DFT results

At the LDA level, BaY2O4 in Cmcm shows a calculated minimum direct energy gap of 2.837 eV.